At the r2SCAN level, a Zn atom (bonded to 4 O; 3.43 Å from the defect) at an O vacancy (charge 0; the missing O was bonded to 1 In, 1 Ga and 1 Zn; nearest metals Zn at 1.4 Å, Ga at 1.7 Å, In at 1.9 Å, Zn at 2.8 Å and Zn at 3.4 Å) in a-InGaZnO4 (low density, 5.53 g/cc) (remark: not checked against measurements; a learned potential made the glass; with the core hole its sign may differ) shows an initial-state Zn 1s binding-energy shift (relative to its element's mean in the defect-free film) of 0.02 eV and an initial-state Zn 1s binding-energy shift (relative to the same atom without the defect) of 0.04 eV.